Simulation summary

1. CaCo2AsP in I4mm: r2SCAN net spin moment 0.28 μB per atom
2. LaBaNSe in No. 29: LDA (remark: doubtful: it includes the strain energy of another functional's geometry) heat of formation -1.68 eV atom⁻¹
3. IrSnF6 in No. 148: SevenNet-l3i5 (machine-learned potential) (remark: without LO-TO splitting) highest optical phonon frequency at Γ 524 1/cm
4. YFe3 in R-3m: SevenNet-l3i5 (machine-learned potential) atomic volume 15.4 Å³ per atom
5. Ni2RhW in No. 139: HSE06 D(E) averaged from about 0.2 eV below to about 0.2 eV above E_F 0.462 states/eV per atom, Fermi-surface average of v_F 4.879 10⁵ m/s
6. K2CaPbCl6 in Fm-3m: LDA direction-averaged hole mass m_h (harmonic mean) 1.052 m_0
7. nickeline (NiAs) in No. 194, (10-10) in-plane biaxial strain of +3%, no out-of-plane cell relaxation: r2SCAN lowest ω_opt(Γ) (< 0 if imaginary) 91.69 1/cm
8. PtNO2F6 in No. 65: rev-vdW-DF2 reflectance R at λ = 589 nm 17.92 %, real refractive index (589 nm) 2.037, imaginary refractive index (589 nm) 0.839, real refractive index (193 nm) 2.842, imaginary refractive index (193 nm) 1.341
9. Cu3AsS4 in No. 215, +2% biaxial strain parallel to (111): HSE06 D(E) averaged from about 0.2 eV below to about 0.2 eV above E_F 0.111 states/eV per atom
10. AlRuZr4C2 in No. 187: PET-MAD-S 1.6 (machine-learned potential) shear modulus (VRH average) 86.25 GPa, VRH-averaged elastic modulus E 214.5 GPa, second-order elastic constant C11 280.7 GPa, second-order elastic constant C12 71.73 GPa, second-order elastic constant C13 75.13 GPa, second-order elastic constant C33 249.4 GPa
11. H2TeNF5 in No. 4: DD-r2SCANH calculated energy band gap 6.98 eV
12. Li4Nb4SO7 in Cm, +1.5% biaxial strain in the (001) plane: r2SCAN longest Nb–neighbour distance in the first coordination sphere 2.441 angstrom, relative change in the (001) interplanar spacing -0.568 %